{"formula": "monoclinic calcium ruthenium chromium oxide Ca₃RuCrO₆", "sg": "C2/c", "xc": "PBE+U", "heat of formation [eV per atom]": -2.6}
{"formula": "orthorhombic ordered TiSi₀.₅Ge₀.₅", "sg": "Pmmm", "xc": "LDA", "heat of formation [eV per atom]": -0.6}